r2SCAN+rVV10//rev-vdW-DF2 gives the reaction Rh(EtCp)* + H* → Rh* + EtCpH* on Rh(111) (EtCpH: 1-ethylcyclopentadiene) (remark: the same calculation in rev-vdW-DF2 missed its lab check; the saddle is only one stage's, and another may be higher; DFT didn't follow the whole path; the slab's lower magnetic state isn't used) a ΔE‡ from the separately adsorbed reactants of 1.43 eV.

r2SCAN+rVV10 predicts that Ca/Hf co-substituted wurtzite AlN with cation-site fractions of 8.33% Ca and 8.33% Hf ((0001) film, in-plane biaxial strain 0%, a single quasi-random Al<sub>40</sub>Ca<sub>4</sub>Hf<sub>4</sub>N<sub>48</sub> configuration) has an ECN of N of 3.7 and an average bond length l<sub>av</sub> of N of 1.917 Å.

ωB97M-V/C-PCM//B3LYP-D4 gives the aqueous cleavage of the Si-Ge bond of SiH3-GeH3 (a cluster model of SiGe) by OH⁻ (3 further explicit waters, etchant at 1 mol/L, associative path) (remark: this method missed its lab check; no saddle was found, so a constrained structure stands in for it; in ωB97M-V/SMD it lies below a neighboring minimum, so is no barrier from that side) a ΔG‡(TS2) with respect to the separated reactants for Si–Ge bond scission at 25 °C of 14.3 kJ mol⁻¹.

optB88-vdW//rev-vdW-DF2 predicts that the reaction CH2NCH2* → CH2N* + CH2* on N/Ti-terminated TiN(100) (remark: the same calculation in rev-vdW-DF2 missed its lab check) has an activation energy from the adsorbed reactant of 1.78 eV.